Computed values

Calculations on Li on Hf's site in monoclinic HfO2 (P21/c) (charge -3, C1 symmetry, atom: the defect's Li, with 4 O as neighbours) with PBEsol at r2SCAN's lattice yield a highest local vibrational mode (LVM) frequency with only this atom allowed to move of 379 cm^-1.
With HISS, we obtain for an O dangling bond (backed by two Hf) near the interface of amorphous HfO2 on monolayer WS2 (1.2 Å into the amorphous HfO2 from interface 2) (remark: one site in one model; shallow levels aren't counted; the defect moves or rebonds away from this site) a q_stable at EF = EV(monolayer WS2) of 1 e and a lowest-energy charge state when the Fermi level is at the conduction band edge of the WS2 monolayer of -1 e.